## amorphous oxide of In and Ga in the atomic ratio 1:5, O atom (bonded to 1 In and 2 Ga at 1.85 to 2.11 Å), defect-free quenched configuration #5
HSE06 on r2SCAN geometries results
remark: such values missed their lab check; a learned potential made the glass
¹⁷O quadrupolar coupling constant C_Q: 5.03 MHz

## amorphous oxide of Ga and Zn in the atomic ratio 1:5, O atom (bonded to 4 Zn; 3.18 Å from the defect) at interstitial H (charge +1; as a hydroxyl; nearest metals Zn at 2.3 Å, Zn at 2.5 Å, Zn at 2.5 Å, Zn at 2.6 Å and Zn at 2.7 Å)
LAK on r2SCAN geometries results
remark: such values missed their lab check; a learned potential made the glass
¹⁷O quadrupolar coupling constant C_Q: 2.05 MHz

## amorphous oxide of In and Ga in the atomic ratio 3:1, O atom (bonded to 3 In; 2.93 Å from the defect) at an O vacancy holding one H (charge +1; as H on metal; the missing O was bonded to 3 In and 1 Ga; nearest metals In at 2.1 Å, In at 2.1 Å, Ga at 2.4 Å, In at 2.6 Å and In at 3.6 Å)
DFT-r2SCAN results
remark: such values missed their lab check; a learned potential made the glass
¹⁷O quadrupolar coupling constant C_Q: 5.17 MHz
asymmetry η$_{Q}$ of the quadrupole coupling tensor: 0.53

## amorphous In-Ga-Zn oxide (In:Ga:Zn = 10:1:1), O atom (bonded to 2 In and 2 Zn at 2.01 to 2.20 Å), defect-free, quenched sample 6
HSE06 on r2SCAN geometries results
remark: such values missed their lab check; a learned potential made the glass; the sign means little, as η is near 1
¹⁷O quadrupolar coupling constant C_Q: -2.70 MHz

## amorphous In-Zn oxide (In:Zn = 2:1), O atom (bonded to 4 In; 3.49 Å from the defect) at interstitial H (charge -1; as a hydroxyl; nearest metals Zn at 2.4 Å, In at 2.6 Å, In at 2.7 Å, Zn at 2.8 Å and In at 2.9 Å)
DFT-r2SCAN results
remark: such values missed their lab check; a learned potential made the glass; it may ionize in a larger cell; metals trap two of the electrons, and in HSE06 such forms are almost never as stable as charge +1; includes a lasting rearrangement of the glass
¹⁷O quadrupolar coupling constant C_Q: -2.57 MHz
asymmetry η$_{Q}$ of the quadrupole coupling tensor: 0.47

## non-crystalline In–Ga–Zn oxide with [In]:[Ga]:[Zn] = 1:3:6, O atom (bonded to 2 Ga and 2 Zn; 2.83 Å from the defect) at an O vacancy (charge +2; the missing O was bonded to 1 Ga and 2 Zn; nearest metals Zn at 2.3 Å, Zn at 2.4 Å, Zn at 2.9 Å, Ga at 3.0 Å and Ga at 3.1 Å)
DFT-r2SCAN results
remark: such values missed their lab check; a learned potential made the glass; includes a lasting rearrangement of the glass; the sign means little, as η is near 1
¹⁷O quadrupolar coupling constant C_Q: 4.54 MHz
asymmetry η$_{Q}$ of the quadrupole coupling tensor: 0.90

## non-crystalline In–Ga–Zn oxide with [In]:[Ga]:[Zn] = 3:1:1, O atom (bonded to 4 In; 3.41 Å from the defect) at an O vacancy (charge 0; the missing O was bonded to 2 In and 1 Ga; nearest metals In at 1.6 Å, Ga at 1.7 Å, In at 2.2 Å, In at 3.1 Å and Zn at 3.5 Å)
LAK on r2SCAN geometries results
remark: such values missed their lab check; a learned potential made the glass; the sign means little, as η is near 1
¹⁷O quadrupolar coupling constant C_Q: -1.38 MHz

## non-crystalline In–Ga–Zn oxide with [In]:[Ga]:[Zn] = 1:2:1, O atom (bonded to 1 In, 1 Ga and 1 Zn; 2.92 Å from the defect) at an O vacancy holding one H (charge +1; as H on metal; the missing O was bonded to 1 In and 2 Ga; nearest metals Ga at 1.8 Å, In at 2.3 Å, Zn at 2.8 Å, Zn at 2.8 Å and Zn at 3.1 Å)
DFT-r2SCAN results
remark: such values missed their lab check; a learned potential made the glass
¹⁷O quadrupolar coupling constant C_Q: 3.77 MHz
asymmetry η$_{Q}$ of the quadrupole coupling tensor: 0.70

## amorphous oxide of Ga and Zn in the atomic ratio 1:1, O atom (bonded to 2 Ga and 2 Zn; 3.03 Å from the defect) at an O vacancy (charge +2; the missing O was bonded to 1 Ga and 2 Zn; nearest metals Zn at 2.5 Å, Zn at 2.5 Å, Ga at 2.8 Å, Ga at 3.1 Å and Ga at 3.4 Å)
HSE06 on r2SCAN geometries results
remark: such values missed their lab check; a learned potential made the glass; includes a lasting rearrangement of the glass
¹⁷O quadrupolar coupling constant C_Q: 3.38 MHz

## non-crystalline In–Ga–Zn oxide with [In]:[Ga]:[Zn] = 1:4:1, O atom (bonded to 1 In and 3 Ga; 3.68 Å from the defect) at interstitial H (charge +1; as a hydroxyl; nearest metals Ga at 2.4 Å, In at 2.8 Å, Ga at 2.8 Å, Ga at 3.0 Å and In at 3.1 Å)
HSE06 on r2SCAN geometries results
remark: such values missed their lab check; a learned potential made the glass
¹⁷O quadrupolar coupling constant C_Q: 3.20 MHz

## non-crystalline In–Ga–Zn oxide with [In]:[Ga]:[Zn] = 2:1:3, O atom (bonded to 2 In and 1 Ga; 3.51 Å from the defect) at an O vacancy with one H 3.6 Å away (charge -1; as H on metal; the missing O was bonded to 1 In, 2 Ga and 1 Zn; the metals nearest to the vacant site are Ga at 1.3 Å, In at 1.7 Å, Zn at 2.7 Å, Ga at 3.1 Å and Zn at 3.3 Å)
LAK on r2SCAN geometries results
remark: such values missed their lab check; a learned potential made the glass; metals trap two of the electrons, and in HSE06 such forms are almost never as stable as charge +1
¹⁷O quadrupolar coupling constant C_Q: 3.87 MHz

## am-Ga$_{2}$O$_{3}$, O atom (bonded to 4 Ga at 1.83 to 2.31 Å), defect-free quenched configuration #5
HSE06 on r2SCAN geometries results
remark: such values missed their lab check; a learned potential made the glass
¹⁷O quadrupolar coupling constant C_Q: -3.41 MHz

## non-crystalline In–Ga–Zn oxide with [In]:[Ga]:[Zn] = 2:1:2, O atom (bonded to 2 In and 1 Ga; 3.27 Å from the defect) at an O vacancy with one H 2.2 Å away (charge -1; as H on metal; the missing O was bonded to 1 In and 3 Zn; the metals nearest to the vacant site are Zn at 1.5 Å, In at 1.9 Å, Zn at 2.4 Å, Zn at 2.5 Å and Zn at 3.7 Å)
HSE06 on r2SCAN geometries results
remark: such values missed their lab check; a learned potential made the glass; metals trap two of the electrons, and in HSE06 such forms are almost never as stable as charge +1
¹⁷O quadrupolar coupling constant C_Q: 4.80 MHz

## non-crystalline In–Ga–Zn oxide with [In]:[Ga]:[Zn] = 5:1:3, O atom (bonded to 4 In; 2.79 Å from the defect) at an O vacancy holding two H (charge 0; as two H on metals; the missing O was bonded to 2 In and 2 Zn; nearest metals In at 2.1 Å, Zn at 2.3 Å, In at 2.4 Å, Zn at 2.6 Å and Zn at 3.7 Å)
HSE06 on r2SCAN geometries results
remark: such values missed their lab check; a learned potential made the glass; the sign means little, as η is near 1
¹⁷O quadrupolar coupling constant C_Q: -2.71 MHz

## non-crystalline In–Ga–Zn oxide with [In]:[Ga]:[Zn] = 1:1:2, O atom (bonded to 4 Zn; 3.81 Å from the defect) at an O vacancy with one H 2.2 Å away (charge -1; as H on metal; the missing O was bonded to 2 Ga and 1 Zn; the metals nearest to the vacant site are Ga at 1.6 Å, Zn at 1.7 Å, Ga at 2.7 Å, Zn at 3.1 Å and Zn at 3.2 Å)
HSE06 on r2SCAN geometries results
remark: such values missed their lab check; a learned potential made the glass; metals trap two of the electrons, and in HSE06 such forms are almost never as stable as charge +1; includes a lasting rearrangement of the glass
¹⁷O quadrupolar coupling constant C_Q: -2.32 MHz

## amorphous oxide of Ga and Zn in the atomic ratio 5:1, O atom (bonded to 3 Ga; 3.09 Å from the defect) at interstitial H (charge -1; as a hydroxyl; nearest metals Ga at 2.4 Å, Ga at 2.5 Å, Ga at 2.9 Å, Ga at 3.0 Å and Ga at 3.2 Å)
LAK on r2SCAN geometries results
remark: such values missed their lab check; a learned potential made the glass; metals trap two of the electrons; includes a lasting rearrangement of the glass
¹⁷O quadrupolar coupling constant C_Q: 5.47 MHz

## non-crystalline In–Ga–Zn oxide with [In]:[Ga]:[Zn] = 5:1:6, O atom (bonded to 1 In, 1 Ga and 1 Zn; 2.95 Å from the defect) at an O vacancy (charge 0; the missing O was bonded to 2 In and 2 Zn; nearest metals In at 1.8 Å, In at 1.9 Å, Zn at 2.0 Å, Zn at 2.6 Å and Ga at 3.7 Å)
DFT-r2SCAN results
remark: such values missed their lab check; a learned potential made the glass
¹⁷O quadrupolar coupling constant C_Q: 4.56 MHz
asymmetry η$_{Q}$ of the quadrupole coupling tensor: 0.26

## amorphous In-Zn oxide (In:Zn = 1:1), O atom (bonded to 3 In; 3.55 Å from the defect) at an O vacancy (charge +2; the missing O was bonded to 4 In; nearest metals In at 2.2 Å, In at 2.3 Å, In at 2.4 Å, In at 2.8 Å and Zn at 3.2 Å)
HSE06 on r2SCAN geometries results
remark: such values missed their lab check; a learned potential made the glass
¹⁷O quadrupolar coupling constant C_Q: 5.01 MHz

## non-crystalline In–Ga–Zn oxide with [In]:[Ga]:[Zn] = 3:2:1, O atom (bonded to 1 In and 3 Ga; 2.42 Å from the defect) at interstitial H (charge -1; as H on metal; nearest metals In at 1.8 Å, Ga at 2.0 Å, Zn at 2.0 Å, Ga at 2.8 Å and Ga at 3.1 Å)
HSE06 on r2SCAN geometries results
remark: such values missed their lab check; a learned potential made the glass; usually not the lowest form at this charge
¹⁷O quadrupolar coupling constant C_Q: 5.06 MHz

## amorphous oxide of In and Zn in the atomic ratio 1:2, O atom (bonded to 1 In and 3 Zn; 3.39 Å from the defect) at an O vacancy (charge 0; the missing O was bonded to 1 In and 3 Zn; nearest metals Zn at 1.7 Å, Zn at 1.8 Å, In at 2.2 Å, Zn at 2.7 Å and In at 3.0 Å)
HSE06 on r2SCAN geometries results
remark: such values missed their lab check; a learned potential made the glass; it may ionize in a larger cell; includes a lasting rearrangement of the glass; the sign means little, as η is near 1
¹⁷O quadrupolar coupling constant C_Q: -2.24 MHz

## amorphous oxide of In and Ga in the atomic ratio 1:2, O atom (bonded to 2 In and 1 Ga; to 1 In and 2 Ga without the defect; 3.30 Å from the defect) at an O vacancy with one H 4.3 Å away (charge +1; as H on metal; the missing O was bonded to 1 In and 2 Ga; the metals nearest to the vacant site are Ga at 1.9 Å, In at 2.0 Å, Ga at 2.3 Å, In at 2.9 Å and Ga at 3.5 Å)
HSE06 on r2SCAN geometries results
remark: such values missed their lab check; a learned potential made the glass
¹⁷O quadrupolar coupling constant C_Q: 5.61 MHz

## amorphous oxide of Ga and Zn in the atomic ratio 1:2, O atom (bonded to 4 Zn; to 1 Ga and 3 Zn without the defect; 2.36 Å from the defect) at an O vacancy with one H 3.9 Å away (charge -1; as H on metal; the missing O was bonded to 1 Ga and 3 Zn; the metals nearest to the vacant site are Zn at 1.5 Å, Zn at 1.6 Å, Zn at 1.8 Å, Zn at 2.0 Å and Zn at 3.3 Å)
DFT-r2SCAN results
remark: such values missed their lab check; a learned potential made the glass; metals trap two of the electrons, and in HSE06 such forms are almost never as stable as charge +1
¹⁷O quadrupolar coupling constant C_Q: -1.60 MHz
asymmetry η$_{Q}$ of the quadrupole coupling tensor: 0.50

## amorphous In-Ga-Zn oxide (In:Ga:Zn = 4:1:1), O atom (bonded to 1 In and 2 Ga; 3.22 Å from the defect) at an O vacancy (charge +2; the missing O was bonded to 2 In and 1 Ga; nearest metals In at 2.3 Å, Ga at 2.6 Å, In at 2.8 Å, Zn at 3.0 Å and In at 3.8 Å)
DFT-r2SCAN results
remark: such values missed their lab check; a learned potential made the glass; the sign means little, as η is near 1
¹⁷O quadrupolar coupling constant C_Q: 4.96 MHz
asymmetry η$_{Q}$ of the quadrupole coupling tensor: 0.99

## amorphous oxide of Ga and Zn in the atomic ratio 2:1, O atom (bonded to 2 Ga and 2 Zn at 1.88 to 2.26 Å), defect-free quenched configuration #4
HSE06 on r2SCAN geometries results
remark: such values missed their lab check; a learned potential made the glass
¹⁷O quadrupolar coupling constant C_Q: 2.03 MHz

## amorphous In-Zn oxide (In:Zn = 5:1), O atom (neighbours In at 2.07 Å (which has 5 O), In at 2.14 Å (5 O), In at 2.17 Å (6 O), In at 2.64 Å (6 O); 2.57 Å from the defect) at an O vacancy with one H 2.8 Å away (charge -1; as H on metal; the missing O was bonded to 3 In; the metals nearest to the vacant site are In at 1.5 Å, In at 1.9 Å, In at 2.3 Å, In at 2.8 Å and In at 3.4 Å)
DFT-r2SCAN results
remark: such values missed their lab check; a learned potential made the glass; metals trap two of the electrons, and in HSE06 such forms are almost never as stable as charge +1
¹⁷O quadrupolar coupling constant C_Q: 4.42 MHz
asymmetry η$_{Q}$ of the quadrupole coupling tensor: 0.83

## amorphous oxide of In and Ga in the atomic ratio 1:1, O atom (bonded to 1 In and 2 Ga; 3.15 Å from the defect) at an O vacancy (charge +2; the missing O was bonded to 2 In and 1 Ga; nearest metals In at 2.1 Å, In at 2.7 Å, Ga at 3.0 Å, Ga at 3.0 Å and Ga at 3.2 Å)
HSE06 on r2SCAN geometries results
remark: such values missed their lab check; a learned potential made the glass; includes a lasting rearrangement of the glass
¹⁷O quadrupolar coupling constant C_Q: -5.11 MHz

## amorphous oxide of In and Zn in the atomic ratio 1:5, O atom (bonded to 1 In and 3 Zn; 3.11 Å from the defect) at an O vacancy (charge +2; the missing O was bonded to 1 In and 3 Zn; nearest metals Zn at 2.0 Å, Zn at 2.2 Å, Zn at 2.5 Å, In at 2.6 Å and In at 3.3 Å)
DFT-r2SCAN results
remark: such values missed their lab check; a learned potential made the glass
¹⁷O quadrupolar coupling constant C_Q: -1.65 MHz
asymmetry η$_{Q}$ of the quadrupole coupling tensor: 0.59

## non-crystalline In–Ga–Zn oxide with [In]:[Ga]:[Zn] = 2:3:1, O atom (bonded to 2 Ga and 1 Zn; 2.69 Å from the defect) at an O vacancy holding one H (charge -1; as H on metal; the missing O was bonded to 2 In and 1 Ga; nearest metals In at 1.6 Å, Ga at 2.4 Å, In at 2.4 Å, Ga at 2.8 Å and Zn at 3.1 Å)
DFT-r2SCAN results
remark: such values missed their lab check; a learned potential made the glass; metals trap two of the electrons, and in HSE06 such forms are almost never as stable as charge +1
¹⁷O quadrupolar coupling constant C_Q: 5.66 MHz
asymmetry η$_{Q}$ of the quadrupole coupling tensor: 0.34

## a-InGaZnO$_{4}$ (low density, 5.24 g/cc), O atom (bonded to 2 Ga and 1 Zn; 2.91 Å from the defect) at an O vacancy with one H 2.5 Å away (charge -1; as H on metal; the missing O was bonded to 2 In and 2 Zn; the metals nearest to the vacant site are In at 1.7 Å, Zn at 1.8 Å, In at 2.1 Å, Zn at 2.3 Å and Ga at 3.4 Å)
HSE06 on r2SCAN geometries results
remark: such values missed their lab check; a learned potential made the glass; it may ionize in a larger cell; metals trap two of the electrons, and in HSE06 such forms are almost never as stable as charge +1; the sign means little, as η is near 1
¹⁷O quadrupolar coupling constant C_Q: 4.95 MHz

## non-crystalline In–Ga–Zn oxide with [In]:[Ga]:[Zn] = 1:3:2, O atom (bonded to 1 In and 2 Zn; 2.88 Å from the defect) at interstitial H (charge +1; as a hydroxyl; nearest metals Ga at 2.4 Å, Zn at 2.6 Å, Ga at 2.7 Å, Ga at 2.9 Å and Zn at 3.0 Å)
HSE06 on r2SCAN geometries results
remark: such values missed their lab check; a learned potential made the glass
¹⁷O quadrupolar coupling constant C_Q: 4.25 MHz